DFT results

With PBE+D3(BJ), we obtain for a two-dimensional structure of Bi3SbTe6 (-3% biaxial strain in its plane) (remark: doubtful) an ionization potential of 4.09 eV.

With HSE06@PBE, we obtain for a two-dimensional structure of BiSbSe2Te an ionization potential of 5.83 eV.

Calculations on a two-dimensional structure of ordered MoSe0.5Te1.5 (-1% uniaxial strain along a shortest lattice vector) with PBEsol (remark: doubtful) yield an ionization potential of 5.12 eV.

With PBEsol, we obtain for a sheet of W2SSe3 (remark: doubtful) an ionization potential of 5.43 eV.

With HSE06@PBE, we obtain for a two-dimensional structure of PbI2 (lead iodide) an ionization potential of 6.74 eV.

Calculations on a sheet of Sb2SeTe2 (+1.5% biaxial strain in its plane) with LDA (remark: doubtful) yield an ionization potential of 5.67 eV.

With MS2, we obtain for a two-dimensional structure of MoSe2 (molybdenum diselenide) an ionization potential of 5.46 eV.

With PBEsol, we obtain for a two-dimensional structure of InS (indium monosulfide) (+1.5% uniaxial strain in its plane, at right angles to a shortest lattice vector, other dimensions held) an ionization potential of 6.31 eV.

Calculations on a two-dimensional structure of As2Te3 (arsenic telluride) (-0.8% biaxial strain in its plane) with PBE0@PBE yield an ionization potential of 5.14 eV.

Calculations on a sheet of HfZrS2Se2 (+3% biaxial strain in its plane) with PBE (remark: doubtful) yield an ionization potential of 6.11 eV.

With PBEsol, we obtain for a two-dimensional structure of ordered In0.5Ga0.5Se0.5Te0.5 (remark: doubtful) an ionization potential of 5.07 eV.

With LDA, we obtain for a two-dimensional structure of PbSe (lead selenide) (remark: doubtful) an ionization potential of 5.14 eV.

Calculations on a sheet of CdNi2Br6 with HSE06 yield an ionization potential of 7.41 eV.

Calculations on a two-dimensional structure of Bi2SSeTe with PBEsol (remark: doubtful) yield an ionization potential of 6.25 eV.

With r²SCAN, we obtain for a two-dimensional structure of ordered Ge2PBr0.5Cl0.5 (+6% uniaxial strain in its plane, at right angles to a shortest lattice vector) (remark: doubtful) an ionization potential of 5.58 eV.

Calculations on a two-dimensional structure of InGa5Te5Se (+1.5% biaxial strain in its plane) with HSE06@PBE (remark: doubtful) yield an ionization potential of 5.69 eV.

Calculations on a sheet of Al5Ga3Te4Se4 with PBE+D3 (remark: doubtful) yield an ionization potential of 5.08 eV.

With r²SCAN, we obtain for a two-dimensional structure of ordered InSe0.5S0.5 (remark: doubtful) an ionization potential of 6.48 eV.

With vdW-DF-C09, we obtain for a two-dimensional structure of ZrSSe (+0.8% biaxial strain in its plane) (remark: doubtful) an ionization potential of 5.78 eV.

With PBE, we obtain for a two-dimensional structure of CaH2O2 an ionization potential of 4.90 eV.

With PBEsol+D3(BJ), we obtain for a two-dimensional structure of ordered Cd0.5Zn0.5Br2 an ionization potential of 6.85 eV.

Calculations on a sheet of GeSnS4 (on the lattice of GeSnSe4) with PBE+D3(BJ) yield an ionization potential of 7.07 eV.

With PBE, we obtain for a two-dimensional structure of ordered GaSe0.5S0.5 (remark: doubtful) an ionization potential of 5.86 eV.

With HSEsol, we obtain for a two-dimensional structure of WSe2 (tungsten diselenide) an ionization potential of 5.58 eV.

With PBE, we obtain for a two-dimensional structure of GeSe (germanium selenide) (+1.5% biaxial strain in its plane) an ionization potential of 4.72 eV.

With HSE06, we obtain for a sheet of Ge2SSe (+1% biaxial strain in its plane) an ionization potential of 4.71 eV.

With RPBE, we obtain for a sheet of GaS (+2.4% biaxial strain in its plane) an ionization potential of 6.04 eV.

Calculations on a sheet of CdPb3O4 with LDA (remark: doubtful) yield an ionization potential of 4.24 eV.

With SCAN, we obtain for a two-dimensional structure of GeSc2SeTe3 (remark: doubtful) an ionization potential of 5.92 eV.

Calculations on a two-dimensional structure of BiAsSe2Te (on the lattice of BiSbSe2Te) with PBE yield an ionization potential of 5.76 eV.

Calculations on a sheet of BiSbS3 (on the lattice of BiSbSe3) with PBE0@PBE (remark: doubtful) yield an ionization potential of 7.07 eV.

With PBEsol, we obtain for a sheet of InSbSTe2 (remark: doubtful) an ionization potential of 5.33 eV.